Computed values

Within a collision-limit estimate on PBE0-D3(BJ), the gas-phase reaction HfMe2 → HfMe + Me (remark: not checked against measurements; spin-orbit coupling is treated only roughly) is found to have a log10 k∞ (s⁻¹), upper bound, 200 °C of -16.3, a log10 k∞ (s⁻¹), upper bound, 300 °C of -10.6 and a log10 k∞ (s⁻¹), upper bound, 400 °C of -6.5.
the gas-phase reaction W(NtBu)2I2 → W(NtBu)2I + I was studied in a collision-limit estimate on ωB97M-V//PBE0-D3(BJ) (remark: not checked against measurements), where its log10 k∞ (s⁻¹), upper bound, 200 °C equals -14.7, its log10 k∞ (s⁻¹), upper bound, 300 °C equals -9.1 and its log10 k∞ (s⁻¹), upper bound, 400 °C equals -5.1.
Within a collision-limit estimate on ωB97M-V//PBE0-D3(BJ), the gas-phase reaction Si(allyl)F3 → SiF3 + allyl (remark: not checked against measurements) is found to have a log10 k∞ (s⁻¹), upper bound, 200 °C of -20.8, a log10 k∞ (s⁻¹), upper bound, 300 °C of -13.9 and a log10 k∞ (s⁻¹), upper bound, 400 °C of -9.1.
Within a collision-limit estimate on r2SCAN-D4//PBE0-D3(BJ), the gas-phase reaction MnCp(CO)2(PH3) → MnCp(CO)2 + PH3 (remark: not checked against measurements; a ground state's spin is unsure) is found to have a log10 k∞ (s⁻¹), upper bound, 200 °C of 0.3, a log10 k∞ (s⁻¹), upper bound, 300 °C of 3.6 and a log10 k∞ (s⁻¹), upper bound, 400 °C of 5.8.
the gas-phase reaction Ga(NH2)2(NMe2) → Ga(NH2)(NMe2) + NH2 was studied in a collision-limit estimate on ωB97M-V//PBE0-D3(BJ) (remark: not checked against measurements), where its log10 k∞ (s⁻¹), upper bound, 200 °C equals -22.7, its log10 k∞ (s⁻¹), upper bound, 300 °C equals -15.5 and its log10 k∞ (s⁻¹), upper bound, 400 °C equals -10.5.
Within a collision-limit estimate on PBE0-D3(BJ), the gas-phase reaction NI3 → NI2 + I (remark: not checked against measurements) is found to have a log10 k∞ (s⁻¹), upper bound, 200 °C of 7.4, a log10 k∞ (s⁻¹), upper bound, 300 °C of 9.0 and a log10 k∞ (s⁻¹), upper bound, 400 °C of 10.2.
Within a collision-limit estimate on PBE0-D3(BJ), the gas-phase reaction SeF → Se + F (remark: not checked against measurements) is found to have a log10 k∞ (s⁻¹), upper bound, 200 °C of -21.1, a log10 k∞ (s⁻¹), upper bound, 300 °C of -14.7 and a log10 k∞ (s⁻¹), upper bound, 400 °C of -10.3.
the gas-phase reaction NiCl2(tmeda) → NiCl(tmeda) + Cl (tmeda: tetramethylethylenediamine) was studied in a collision-limit estimate on CCSD(T)//PBE0-D3(BJ) (remark: not checked against measurements), where its log10 k∞ (s⁻¹), upper bound, 200 °C equals -20.5, its log10 k∞ (s⁻¹), upper bound, 300 °C equals -14.0 and its log10 k∞ (s⁻¹), upper bound, 400 °C equals -9.4.
Within a collision-limit estimate on CCSD(T)//PBE0-D3(BJ), the gas-phase reaction Rh(EtCp)(CO)2 → Rh(EtCp)(CO) + CO (remark: not checked against measurements; a ground state's spin is unsure) is found to have a log10 k∞ (s⁻¹), upper bound, 200 °C of -6.4, a log10 k∞ (s⁻¹), upper bound, 300 °C of -2.1 and a log10 k∞ (s⁻¹), upper bound, 400 °C of 0.9.
Within a collision-limit estimate on ωB97M(2)//PBE0-D3(BJ), the gas-phase reaction Zr(nBu)Cl3 → ZrCl3 + nBu (remark: not checked against measurements) is found to have a log10 k∞ (s⁻¹), upper bound, 200 °C of -11.8, a log10 k∞ (s⁻¹), upper bound, 300 °C of -6.3 and a log10 k∞ (s⁻¹), upper bound, 400 °C of -2.5.
the gas-phase reaction BiEtCl2 → BiCl2 + Et was studied in a collision-limit estimate on r2SCAN-D4//PBE0-D3(BJ) (remark: not checked against measurements), where its log10 k∞ (s⁻¹), upper bound, 200 °C equals -0.2, its log10 k∞ (s⁻¹), upper bound, 300 °C equals 3.3 and its log10 k∞ (s⁻¹), upper bound, 400 °C equals 5.7.
the gas-phase reaction [Be(OMe)2]2 → 2 Be(OMe)2 was studied in a collision-limit estimate on r2SCAN-D4//PBE0-D3(BJ) (remark: not checked against measurements), where its log10 k∞ (s⁻¹), upper bound, 200 °C equals -4.3, its log10 k∞ (s⁻¹), upper bound, 300 °C equals 0.2 and its log10 k∞ (s⁻¹), upper bound, 400 °C equals 3.4.